Q: What does r2SCAN+rVV10 give for La4Mn3Sb8 in I-42m, no. 121?
A: The Sb 5s-band center vs. EF (occupied states) is -9.58 eV, the number of electrons in occupied 5p states per Sb atom is 3.6 and the Sb 5p-band center vs. EF (occupied states) is -2.88 eV.

Task: estimate the r2SCAN+rVV10 result for La8GeP3Te4 in R-3m.
Answer: Ge 4p-band center vs. EF (occupied states) -1.37 eV, number of electrons in occupied 3p states per P atom 3.8, P 3p-band center vs. EF (occupied states) -2.57 eV, number of electrons in occupied 5s states per Te atom 1.6, Te 5s-band center vs. EF (occupied states) -11.78 eV and number of electrons in occupied 5p states per Te atom 4.4

Task: estimate the r2SCAN+rVV10 result for BaEuZnTe3 in Cmcm, no. 63.
Answer: Zn 3d-band center vs. EF (occupied states) -8.39 eV, number of electrons in occupied 5s states per Te atom 1.8, Te 5s-band center vs. EF (occupied states) -11.83 eV, number of electrons in occupied 5p states per Te atom 4.9 and Te 5p-band center vs. EF (occupied states) -3.25 eV

Q: What does r2SCAN+rVV10 give for KYCuSe3 in P2_1/m, no. 11?
A: The Se 4p-band center vs. EF (occupied states) is -1.98 eV.

Q: What does r2SCAN+rVV10 give for Au5Si2Te7 in C2, no. 5?
A: The Te 5p-band center vs. EF (occupied states) is -3.54 eV.

Q: What does r2SCAN+rVV10 give for Y7SbSe5 in Cmcm, no. 63?
A: The Se 4p-band center vs. EF (occupied states) is -5.07 eV.

Task: estimate the r2SCAN+rVV10 result for CsAgCmSe3 in Cmcm.
Answer: occupied Cm 5f band center relative to the Fermi level -2.55 eV, number of electrons in occupied 4p states per Se atom 4.7 and Se 4p-band center vs. EF (occupied states) -1.79 eV

Task: estimate the DFT-r2SCAN result for LaNi2AsP in P4/nmm, no. 129.
Answer: As 4s-band center vs. EF (occupied states) -11.56 eV, number of electrons in occupied 4p states per As atom 3.5, As 4p-band center vs. EF (occupied states) -4.35 eV, number of electrons in occupied 3p states per P atom 3.8 and P 3p-band center vs. EF (occupied states) -4.12 eV

Q: What does DFT-r2SCAN give for Hf4GeC2As in P-6m2, no. 187?
A: The C 2p-band center vs. EF (occupied states) is -3.61 eV, the number of electrons in occupied 4s states per As atom is 1.5, the As 4s-band center vs. EF (occupied states) is -11.33 eV, the number of electrons in occupied 4p states per As atom is 3.7 and the As 4p-band center vs. EF (occupied states) is -3.28 eV.

Task: estimate the r2SCAN+rVV10 result for La2ZnSb4 in P-4m2.
Answer: Sb 5s-band center vs. EF (occupied states) -9.05 eV, number of electrons in occupied 5p states per Sb atom 3.6 and Sb 5p-band center vs. EF (occupied states) -2.30 eV

Q: What does DFT-r2SCAN give for CuSn4S8 in F-43m, no. 216?
A: The S 3p-band center vs. EF (occupied states) is -4.08 eV.

Q: What does r2SCAN+rVV10 give for Y6SnTe5 in C2/m, no. 12?
A: The Te 5s-band center vs. EF (occupied states) is -12.88 eV, the number of electrons in occupied 5p states per Te atom is 4.5 and the Te 5p-band center vs. EF (occupied states) is -4.56 eV.

Task: estimate the r2SCAN+rVV10 result for La8Sb3PTe4 in R-3m, no. 166.
Answer: Te 5p-band center vs. EF (occupied states) -3.72 eV

Q: What does r2SCAN+rVV10 give for Cs3Pu3SbS8 in R-3m, no. 166?
A: The Sb 5s-band center vs. EF (occupied states) is -7.94 eV, the number of electrons in occupied 5p states per Sb atom is 2.2, the number of electrons in occupied 3p states per S atom is 4.7 and the S 3p-band center vs. EF (occupied states) is -2.81 eV.

Task: estimate the r2SCAN+rVV10 result for La6SbAs2Te3 in C2/m.
Answer: Te 5s-band center vs. EF (occupied states) -11.95 eV, number of electrons in occupied 5p states per Te atom 4.4 and Te 5p-band center vs. EF (occupied states) -3.69 eV

Task: estimate the DFT-r2SCAN result for LaTi4Se8 in R-3m, no. 166.
Answer: Se 4p-band center vs. EF (occupied states) -3.50 eV

Q: What does DFT-r2SCAN give for zinc silicon arsenide in R3m, no. 160?
A: The As 4p-band center vs. EF (occupied states) is -3.61 eV.

Task: estimate the DFT-r2SCAN result for Ag2SbAsSe4 in Imma, no. 74.
Answer: As 4s-band center vs. EF (occupied states) -10.88 eV, number of electrons in occupied 4p states per As atom 2.7, number of electrons in occupied 4p states per Se atom 4.5 and Se 4p-band center vs. EF (occupied states) -3.53 eV

Q: What does r2SCAN+rVV10 give for BaZrAs2 in R3m, no. 160?
A: The As 4p-band center vs. EF (occupied states) is -2.22 eV.

Q: What does DFT-r2SCAN give for Na3U2TiS6 in C2/m, no. 12?
A: The S 3p-band center vs. EF (occupied states) is -3.91 eV.

Q: What does r2SCAN+rVV10 give for LaTiSb3 in Pbcm?
A: The Sb 5s-band center vs. EF (occupied states) is -9.27 eV, the number of electrons in occupied 5p states per Sb atom is 3.5 and the Sb 5p-band center vs. EF (occupied states) is -2.63 eV.

Q: What does DFT-r2SCAN give for USc2NbC4 in P2/m?
A: The C 2p-band center vs. EF (occupied states) is -2.63 eV.

Q: What does r2SCAN+rVV10 give for Ba2GaTeS5 in Cmc2_1, no. 36?
A: The Te 5s-band center vs. EF (occupied states) is -12.02 eV, the number of electrons in occupied 5p states per Te atom is 3.3, the number of electrons in occupied 3p states per S atom is 4.9 and the S 3p-band center vs. EF (occupied states) is -3.17 eV.

Q: What does DFT-r2SCAN give for TiNbCP in P-3m1, no. 164?
A: The P 3p-band center vs. EF (occupied states) is -3.82 eV.